First-principles data

DFT (r2SCAN) predicts that migration of the hydrogen interstitial in titanium(IV) carbide (Fm-3m, No. 225) (H surrounded by 4 C and 4 Ti at the rate-determining saddle point for three-dimensional diffusion) (remark: rough, from a coarse k-mesh) has a relaxation volume of 1.2 Å³. hybrid DFT (HSE06) gives interstitial Au in bixbyite In2O3 (Ia-3) (in the lowest form on its migration path) (remark: not checked against measurements) a defect relaxation volume in charge state +3 at EF = E_VBM of 20.1 Å³ and a relaxation volume ΔV_rel of the +3 charge state, Fermi energy at the conduction band edge of 38.0 Å³. DFT (r2SCAN) predicts that V_Ga in gallium mononitride (most favourable atomic arrangement for each defect charge) (remark: not checked against measurements) has a defect relaxation volume in charge state -1 at EF = E_VBM of 2.3 Å³, a relaxation volume ΔV_rel of the -1 charge state, Fermi energy at the conduction band edge of -3.5 Å³, a strain derivative of the defect formation energy, dE_f/dε, for biaxial tension in the (001) plane, q = -1, EF at the VBM of 9 meV/%, a rate of change of the formation energy with uniaxial-stress tensile strain along [100], q = -1, Fermi energy at the valence band edge, lowest value over orientations of 3 meV/% and a max ∂E_form/∂ε for [100] uniaxial stress, tension positive, maximum taken over orientations, charge state q = -1, εF = VBM of 3 meV/%. hybrid DFT (HSE06) predicts that V_Al-Y_Al in aluminium nitride (most favourable atomic arrangement for each defect charge) (remark: not checked against measurements) has a defect relaxation volume in charge state -1 at EF = E_VBM of 14.6 Å³, a relaxation volume ΔV_rel of the -1 charge state, Fermi energy at the conduction band edge of 7.6 Å³, a strain derivative of the defect formation energy, dE_f/dε, for biaxial tension in the (001) plane, q = -1, EF at the VBM of -574 meV/%, a rate of change of the formation energy with uniaxial-stress tensile strain along [100], q = -1, Fermi energy at the valence band edge, lowest value over orientations of -213 meV/% and a max ∂E_form/∂ε for [100] uniaxial stress, tension positive, maximum taken over orientations, charge state q = -1, εF = VBM of -185 meV/%. RPBE gives Zr_Cu in theta-copper dialuminide (I4/mcm, No. 140) (remark: not checked against measurements) a relaxation volume of 19.7 Å³, a dE_f/dε for biaxial strain in the (001) plane, tension positive of -6 meV/% and a strain derivative of the defect formation energy under uniaxial tension along [100] of -2 meV/%. RPBE predicts that N_i in gold (at the lowest point of the migration energy curve) (remark: the same calculation in PBEsol missed its lab check) has a relaxation volume of 14.7 Å³. DFT (r2SCAN) predicts that migration of the chlorine interstitial in titanium(III) nitride (Fm-3m, No. 225) (at the highest saddle point of the 3D migration path, Cl with 4 N and 4 Ti neighbors and host N off-site, while at the energy minimum Cl displaces one N and sits on its site) (remark: rough, from a coarse k-mesh) has a relaxation volume of 26.1 Å³. DFT (r2SCAN) predicts that Cl on C's site next to interstitial H in 4H-SiC (P63mc) (in its lowest form at each charge) (remark: not checked against measurements) has a defect relaxation volume in charge state +1 at EF = E_VBM of 14.6 Å³, a relaxation volume ΔV_rel of the +1 charge state, Fermi energy at the conduction band edge of 15.0 Å³, a strain derivative of the defect formation energy, dE_f/dε, for biaxial tension in the (001) plane, q = +1, EF at the VBM of -409 meV/%, a rate of change of the formation energy with uniaxial-stress tensile strain along [100], q = +1, Fermi energy at the valence band edge, lowest value over orientations of -167 meV/% and a max ∂E_form/∂ε for [100] uniaxial stress, tension positive, maximum taken over orientations, charge state q = +1, εF = VBM of -157 meV/%. r2SCAN (VASP) predicts that Ti on Ge's site at the extrinsic stacking fault on (111) in germanium (Fd-3m, No. 227) (charge state 0) has a ΔV_rel at a site remote from the fault plane of 7.1 Å³. hybrid DFT (HSE06) gives Ga_i in cubic yttrium(III) oxide (at the lowest point of the migration energy curve) (remark: a rival form or path lies close; not checked against measurements) a defect relaxation volume in charge state +1 at EF = E_VBM of 11.1 Å³ and a relaxation volume ΔV_rel of the +1 charge state, Fermi energy at the conduction band edge of 15.7 Å³. DFT (r2SCAN) predicts that P_Si in zircon-type hafnium(IV) silicate (most favourable atomic arrangement for each defect charge) (remark: not checked against measurements) has a defect relaxation volume in charge state -1 at EF = E_VBM of 4.9 Å³, a relaxation volume ΔV_rel of the -1 charge state, Fermi energy at the conduction band edge of 0.9 Å³, a strain derivative of the defect formation energy, dE_f/dε, for biaxial tension in the (001) plane, q = -1, EF at the VBM of -19 meV/%, a rate of change of the formation energy with uniaxial-stress tensile strain along [100], q = -1, Fermi energy at the valence band edge, lowest value over orientations of -14 meV/% and a max ∂E_form/∂ε for [100] uniaxial stress, tension positive, maximum taken over orientations, charge state q = -1, εF = VBM of -4 meV/%. hybrid DFT (HSE06) gives H_i-V_Hf in polar orthorhombic hafnium dioxide (Pca21, No. 29) (most favourable atomic arrangement for each defect charge) (remark: not checked against measurements) a defect relaxation volume in charge state -1 at EF = E_VBM of 4.8 Å³, a relaxation volume ΔV_rel of the -1 charge state, Fermi energy at the conduction band edge of 3.4 Å³, a strain derivative of the defect formation energy, dE_f/dε, for biaxial tension in the (001) plane, q = -1, EF at the VBM of -5 meV/% and a slope of defect formation energy vs. tensile strain, uniaxial stress along [100], charge -1, Fermi level at the valence band edge of 63 meV/%. HSEsol gives V_In in CuAu-I ordered In0.5Ga0.5As (alloy with ordered site occupancies, energetically preferred defect structure taken separately for each charge) (remark: not checked against measurements) a defect relaxation volume in charge state -1 at EF = E_VBM of -28.5 Å³, a relaxation volume ΔV_rel of the -1 charge state, Fermi energy at the conduction band edge of -43.8 Å³, a strain derivative of the defect formation energy, dE_f/dε, for biaxial tension in the (001) plane, q = -1, EF at the VBM of 276 meV/% and a strain derivative of the defect formation energy, dE_f/dε, for uniaxial tensile stress along [100] (tetragonal cell axes), q = -1, EF at the VBM of 135 meV/%. hybrid DFT (HSE06) predicts that Tc_Zr in m-zirconium oxide (most favourable atomic arrangement for each defect charge) (remark: not checked against measurements) has a relaxation volume in charge state 0 of -1.9 Å³. hybrid DFT (HSE06) gives Cr_i in elemental silicon (at the lowest point of the migration energy curve) (remark: the same calculation in r2SCAN missed its lab check) a defect relaxation volume in charge state +1 at EF = E_VBM of 8.9 Å³ and a relaxation volume ΔV_rel of the +1 charge state, Fermi energy at the conduction band edge of 6.0 Å³. DFT (r2SCAN) predicts that Au on Si's site in beta-Si3N4 (P63/m) (in its lowest form at each charge) (remark: not checked against measurements) has a defect relaxation volume in charge state -2 at EF = E_VBM of 14.8 Å³ and a relaxation volume ΔV_rel of the -2 charge state, Fermi energy at the conduction band edge of 10.2 Å³.